Computed values

isolated neutral Na–Y diatomic system, lowest electronic state found, head-on collision, vs. center-of-mass energy | scalar-relativistic PBE0 (remark: not checked against measurements) | distance of closest approach (at 1 eV) 2.302 Å | distance of closest approach (at 3 eV) 1.961 Å | distance of closest approach (at 10 eV) 1.596 Å | distance of closest approach (at 30 eV) 1.285 Å | distance of closest approach (at 100 eV) 0.948 Å | distance of closest approach (at 300 eV) 0.699 Å
isolated neutral Mg–Pt diatomic system, lowest electronic state found, head-on collision, vs. center-of-mass energy | scalar-relativistic MP2 (remark: not checked against measurements; lacks spin-orbit coupling, which matters here) | distance of closest approach (at 1 eV) 1.761 Å | distance of closest approach (at 3 eV) 1.675 Å | distance of closest approach (at 10 eV) 1.503 Å | distance of closest approach (at 30 eV) 1.288 Å | distance of closest approach (at 100 eV) 1.024 Å
isolated neutral Al–Se diatomic system, lowest electronic state found, head-on collision, vs. center-of-mass energy | scalar-relativistic LDA (remark: not checked against measurements; the basis may hold a barely bound electron too tightly) | distance of closest approach (at 300 eV) 0.698 Å
an isolated pair of neutral Ru and Pt atoms, lowest electronic state found, head-on collision, by centre-of-mass energy | scalar-relativistic LDA (remark: not checked against measurements; lacks spin-orbit coupling, which matters here) | distance of closest approach (at 1 eV) 1.731 Å | distance of closest approach (at 3 eV) 1.683 Å | distance of closest approach (at 10 eV) 1.569 Å | distance of closest approach (at 30 eV) 1.403 Å | distance of closest approach (at 100 eV) 1.177 Å
isolated neutral Nb–Cs diatomic system, lowest electronic state found, head-on collision, vs. center-of-mass energy | scalar-relativistic PBE0 (remark: not checked against measurements) | distance of closest approach (at 1000 eV) 0.711 Å | distance of closest approach (at 3000 eV) 0.509 Å
isolated neutral S–Ga diatomic system, lowest electronic state found, head-on collision, vs. center-of-mass energy | scalar-relativistic PBE0 (remark: not checked against measurements) | distance of closest approach (at 1000 eV) 0.4949 Å | distance of closest approach (at 3000 eV) 0.3282 Å
isolated neutral In–Os diatomic system, lowest electronic state found, head-on collision, vs. center-of-mass energy | scalar-relativistic CCSD(T) (remark: not checked against measurements) | distance of closest approach (at 300 eV) 0.990 Å
an isolated pair of neutral Li and Mo atoms, lowest electronic state found, head-on collision, by centre-of-mass energy | scalar-relativistic ωB97M-V (remark: not checked against measurements) | distance of closest approach (at 1000 eV) 0.3164 Å | distance of closest approach (at 3000 eV) 0.1823 Å
an isolated pair of neutral Rb and Lu atoms, lowest electronic state found, head-on collision, by centre-of-mass energy | scalar-relativistic PBE0 (remark: not checked against measurements) | distance of closest approach (at 1 eV) 2.594 Å | distance of closest approach (at 3 eV) 2.239 Å | distance of closest approach (at 10 eV) 1.850 Å | distance of closest approach (at 30 eV) 1.519 Å | distance of closest approach (at 100 eV) 1.190 Å | distance of closest approach (at 300 eV) 0.928 Å
isolated neutral Pd–Ba diatomic system, lowest electronic state found, head-on collision, vs. center-of-mass energy | scalar-relativistic r2SCAN (remark: not checked against measurements) | distance of closest approach (at 1 eV) 1.865 Å | distance of closest approach (at 3 eV) 1.796 Å | distance of closest approach (at 10 eV) 1.651 Å | distance of closest approach (at 30 eV) 1.457 Å | distance of closest approach (at 100 eV) 1.208 Å | distance of closest approach (at 300 eV) 0.979 Å
isolated neutral Pd–W diatomic system, lowest electronic state found, head-on collision, vs. center-of-mass energy | scalar-relativistic CCSD(T) (remark: not checked against measurements) | distance of closest approach (at 300 eV) 0.952 Å | distance of closest approach (at 1000 eV) 0.725 Å | distance of closest approach (at 3000 eV) 0.534 Å
an isolated pair of neutral S and Tc atoms, lowest electronic state found, head-on collision, by centre-of-mass energy | scalar-relativistic r2SCAN (remark: not checked against measurements) | distance of closest approach (at 300 eV) 0.784 Å | distance of closest approach (at 1000 eV) 0.541 Å | distance of closest approach (at 3000 eV) 0.3695 Å